Computed values

r²SCAN run on cubic Ba2InPO6 [Fm-3m, no. 225], under biaxial strain of +1.5% in the (001) plane finished: energy relative to the unstrained cell = 4.645 meV/atom, mean in-plane stress, positive in tension = 3.892 GPa
PBEsol run on hexagonal ZrSiC2 [P63mc, no. 186], under biaxial strain of -1.5% in the (0001) plane finished: energy relative to the unstrained cell = 6.529 meV/atom, mean in-plane stress, positive in tension = -5.271 GPa
BEEF-vdW run on hexagonal WMoS4 [P-6m2, no. 187], ε_[11-20] = -1%, uniaxial finished: energy relative to the unstrained cell = 1.305 meV/atom, uniaxial stress, positive in tension = -2.037 GPa
WC run on rhombohedral CsSbCl6 [R-3, no. 148], under biaxial strain of -2.4% in the (0001) plane finished: energy relative to the unstrained cell = 2.606 meV/atom, mean in-plane stress, positive in tension = -0.330 GPa